gaseous V(SMe)4⁻, triplet, anion of: tetrakis(methanethiolato)vanadium by r²SCAN-D4//ωB97X-D3(BJ) (remark: the singlet is spin-contaminated, so the true gap is probably about twice this) -> electronic energy of the singlet relative to the triplet 0.43 eV